At the HISS level, interstitial C near the interfaces of SiO₂ on 4H-SiC(0001) and (000-1) (1.0 Å into the amorphous SiO2 from interface 1, the Si face, (0001), of 4H-SiC against SiO2, bonded to 1 H + 1 O + 1 Si at charge +2, bonded to 1 O + 3 Si at charge -2) (remark: one site in one model; a metastable level in HSE06; the defect moves or rebonds away from this site; the same calculation in HSE06 missed its lab check) shows a transition level above valence band of 4H-SiC (+2/+1) of 0.86 eV and a transition level above valence band of 4H-SiC (+1/0) of 0.19 eV.